{"compound": "KLaTi2O6", "space_group": "Amm2", "system": "-1% biaxial strain in the (001) plane", "method": "PBEsol+U", "strain energy [meV atom⁻¹]": 3.113, "mean in-plane stress σ∥ (positive = tensile) [GPa]": -3.952}
{"compound": "hexagonal Ba2Mn2Sb2O", "space_group": "P6_3/mmc", "system": "+2% biaxial strain in the (0001) plane", "method": "MACE-MPA-0 (machine-learned potential)", "strain energy [meV atom⁻¹]": 5.797, "mean in-plane stress σ∥ (positive = tensile) [GPa]": 1.593}
{"compound": "SnSb2Te4", "system": "freestanding sheet, +1.5% biaxial strain in its plane", "method": "r2SCAN meta-GGA", "strain energy [meV atom⁻¹]": 3.493, "average in-plane stress (tensile positive) [N/m]": 1.543}
{"compound": "CoNiIn2", "space_group": "P4/mmm", "system": "-1.6% biaxial strain in the (001) plane", "method": "MACE-MPA-0 (machine-learned potential)", "strain energy [meV atom⁻¹]": 2.842, "mean in-plane stress σ∥ (positive = tensile) [GPa]": -1.832}
{"compound": "InGaSe2", "system": "freestanding sheet, +1.6% uniaxial strain in its plane, at right angles to a shortest lattice vector", "method": "DFT (PBE)", "strain energy [meV atom⁻¹]": 1.271, "uniaxial stress as force per unit width (positive for tension) [N/m]": 0.846}
{"compound": "Pt2Si", "space_group": "I4/mmm", "system": "+2.4% biaxial strain in the (110) plane, other dimensions held", "method": "PET-MAD-S 1.6 (machine-learned potential)", "remark": "doubtful", "strain energy [meV atom⁻¹]": 22.22, "mean in-plane stress σ∥ (positive = tensile) [GPa]": 9.050}
{"compound": "orthorhombic Ge2N2O", "space_group": "Cmc2_1", "system": "+2.4% biaxial strain in the (100) plane", "method": "DFT (PBE)", "remark": "doubtful", "strain energy [meV atom⁻¹]": 9.198}
{"compound": "monoclinic In2GeSiO7", "space_group": "Cm", "system": "-1% biaxial strain in the (010) plane", "method": "DFT (PBEsol)", "strain energy [meV atom⁻¹]": 1.276, "mean in-plane stress σ∥ (positive = tensile) [GPa]": -1.612}
{"compound": "zinc-blende CuCl", "space_group": "F-43m", "system": "+1.5% biaxial strain in the (110) plane, other dimensions held", "method": "GFN1-xTB (tight binding)", "strain energy [meV atom⁻¹]": 3.734, "mean in-plane stress σ∥ (positive = tensile) [GPa]": 1.855}
{"compound": "monoclinic Y2ScInN4", "space_group": "C2/m", "system": "+1% biaxial strain in the (100) plane", "method": "DFT-LDA", "strain energy [meV atom⁻¹]": 3.234, "mean in-plane stress σ∥ (positive = tensile) [GPa]": 4.001}
{"compound": "tetragonal Hf2NbN3", "space_group": "I4/mmm", "system": "-2.4% uniaxial strain along [001]", "method": "MACE-MPA-0 (machine-learned potential)", "strain energy [meV atom⁻¹]": 10.06, "uniaxial stress (+ tensile, − compressive) [GPa]": -12.18}
{"compound": "monoclinic Ru2RhCo", "space_group": "P2/m", "system": "+2.25% shear strain between [100] and [010]", "method": "MACE-MPA-0 (machine-learned potential)", "strain energy [meV atom⁻¹]": 3.480, "τ_shear [GPa]": 3.683}
{"compound": "rhombohedral CsBiF6", "space_group": "R-3", "system": "+1% biaxial strain in the (0001) plane", "method": "PET-OMat-S (machine-learned potential)", "strain energy [meV atom⁻¹]": 0.264, "mean in-plane stress σ∥ (positive = tensile) [GPa]": 0.171}
{"compound": "orthorhombic BaSi6N8", "space_group": "Imm2", "system": "+1% biaxial strain in the (100) plane, other dimensions held", "method": "MACE-MPA-0 (machine-learned potential)", "strain energy [meV atom⁻¹]": 2.830, "mean in-plane stress σ∥ (positive = tensile) [GPa]": 3.627}
{"compound": "Ruddlesden-Popper Sr2TiO4", "space_group": "I4/mmm", "system": "+1% biaxial strain in the (110) plane", "method": "DFT (PBE)", "strain energy [meV atom⁻¹]": 1.959, "mean in-plane stress σ∥ (positive = tensile) [GPa]": 2.425}
{"compound": "Cu2AlGaO4", "space_group": "Imm2", "system": "+0.5% biaxial strain in the (001) plane", "method": "DFT (PBEsol)", "strain energy [meV atom⁻¹]": 0.612, "mean in-plane stress σ∥ (positive = tensile) [GPa]": 2.145}
{"compound": "cubic BaZrO3", "space_group": "Pm-3m", "system": "-0.75% biaxial strain in the (001) plane", "method": "DFT-LDA", "strain energy [meV atom⁻¹]": 2.223, "mean in-plane stress σ∥ (positive = tensile) [GPa]": -3.061}
{"compound": "Mg3FeSi2O8", "space_group": "Pmc21", "system": "+1% biaxial strain in the (001) plane", "method": "MACE-MPA-0 (machine-learned potential)", "strain energy [meV atom⁻¹]": 1.673, "mean in-plane stress σ∥ (positive = tensile) [GPa]": 2.429}
{"compound": "TiSiO4", "space_group": "P-6m2", "system": "+3% uniaxial strain along [1-100]", "method": "DFT-LDA", "strain energy [meV atom⁻¹]": 4.489, "uniaxial stress (+ tensile, − compressive) [GPa]": 2.454}
{"compound": "cubic Na2PtH6", "space_group": "Fm-3m", "system": "+3% biaxial strain in the (001) plane, other dimensions held", "method": "PET-OMat-S+D3(BJ) (machine-learned potential)", "strain energy [meV atom⁻¹]": 3.464, "mean in-plane stress σ∥ (positive = tensile) [GPa]": 1.698}
{"compound": "monoclinic GeSiO4", "space_group": "C2", "system": "+2% biaxial strain in the (010) plane", "method": "DFT (PBE)", "strain energy [meV atom⁻¹]": 3.267, "mean in-plane stress σ∥ (positive = tensile) [GPa]": 1.814}
{"compound": "hcp Co", "system": "+2.4% biaxial strain in the (0001) plane, other dimensions held", "method": "MEAM (force field)", "strain energy [meV atom⁻¹]": 17.03, "mean in-plane stress σ∥ (positive = tensile) [GPa]": 9.674}
{"compound": "cotunnite (PbCl2)", "system": "+1.6% uniaxial strain along [100], other dimensions held", "method": "SevenNet-l3i5 (machine-learned potential)", "strain energy [meV atom⁻¹]": 0.602, "uniaxial stress (+ tensile, − compressive) [GPa]": 0.419}
{"compound": "Pb2ZrGeO6", "space_group": "Amm2", "system": "-1.2% biaxial strain in the (100) plane", "method": "revPBE", "strain energy [meV atom⁻¹]": 1.200, "mean in-plane stress σ∥ (positive = tensile) [GPa]": -1.149}
{"compound": "trigonal MgS", "space_group": "P3m1", "system": "+2% biaxial strain in the (0001) plane, other dimensions held", "method": "DFT (PBE)", "strain energy [meV atom⁻¹]": 7.222, "mean in-plane stress σ∥ (positive = tensile) [GPa]": 2.405}
{"compound": "hexagonal TaNb3N4", "space_group": "P-6m2", "system": "-1.6% uniaxial strain along [11-20]", "method": "PET-MAD-S 1.6 (machine-learned potential)", "strain energy [meV atom⁻¹]": 3.942, "uniaxial stress (+ tensile, − compressive) [GPa]": -7.318}
{"compound": "In2NP", "space_group": "Pmc21", "system": "+2% uniaxial strain along [100], other dimensions held", "method": "SevenNet-l3i5+D3(BJ) (machine-learned potential)", "strain energy [meV atom⁻¹]": 2.649, "uniaxial stress (+ tensile, − compressive) [GPa]": 2.106}
{"compound": "rhombohedral Cd5S3Se2", "space_group": "R3m", "system": "+1% biaxial strain in the (0001) plane", "method": "Stillinger-Weber (force field)", "strain energy [meV atom⁻¹]": 2.038, "mean in-plane stress σ∥ (positive = tensile) [GPa]": 1.241}
{"compound": "rock-salt SnSe", "system": "+1.5% biaxial strain in the (001) plane, other dimensions held", "method": "DFT-LDA", "strain energy [meV atom⁻¹]": 4.522, "mean in-plane stress σ∥ (positive = tensile) [GPa]": 2.327}
{"compound": "monoclinic WMoO6", "space_group": "Pm", "system": "+2.4% uniaxial strain along [010]", "method": "rVV10", "strain energy [meV atom⁻¹]": 5.483, "uniaxial stress (+ tensile, − compressive) [GPa]": 5.814}
{"compound": "β1-Ni3Si", "system": "+2% biaxial strain in the (001) plane", "method": "PET-OMat-S (machine-learned potential)", "strain energy [meV atom⁻¹]": 8.103, "mean in-plane stress σ∥ (positive = tensile) [GPa]": 5.699}
{"compound": "Ta3NbC4", "space_group": "R-3m", "system": "+1.5% biaxial strain in the (0001) plane", "method": "PET-MAD-S 1.6 (machine-learned potential)", "strain energy [meV atom⁻¹]": 5.581, "mean in-plane stress σ∥ (positive = tensile) [GPa]": 5.370}